First-principles data

O vacancy near the interface of a-Al<sub>2</sub>O<sub>3</sub> on In<sub>2</sub>O<sub>3</sub>(001) in the bixbyite (Ia-3) structure, bixbyite In<sub>2</sub>O<sub>3</sub>, d = 7.2 Å from interface 2, 4 In neighbours | HSE06 hybrid DFT (remark: one site in one model; one charge is only metastable; this method missed its lab check; includes rebonding) | vertical level above valence band of bixbyite In2O3 (charge +1 to +2) 2.09 eV | relaxation energy after the vertical transition (charge +1 to +2) 0.67 eV | mass-weighted displacement ΔQ between the charge states (+2/+1) 3.0 amu^½ Å